Calculated properties

Calculations on SiO2 (P41212) (α-cristobalite structure, in shear on (010) along [100], other stresses relaxed) with r²SCAN yield a shear-induced dilatation at 42% shear strain of -13.2 %, a shear-induced dilatation at 45.5% shear strain of -14.1 %, a shear-induced dilatation at 49% shear strain of -14.8 % and a shear-induced dilatation at 52.5% shear strain of -15.4 %.

With r2SCAN+rVV10, we obtain for the band of the antisymmetric Hf-O stretch of OH bonded to two Hf (one mode per cell) at the reacting site before the step O-H* + O-HfCl3* → (O)2HfCl2* + HCl (earlier: HfCl4 binds at O-H and loses Cl as HCl) on a-HfO$_2$ surface at a coverage of 6.7 OH/nm² (1.2 nm² surface cell) (remark: one small patch, and a learned potential made the glass) an average bond length for the stretching mode of 2.122 angstrom, a Cartesian interatomic force constant along the bond of 8.2 eV/Å² and a share of the assigned vibration in the band of 75 %.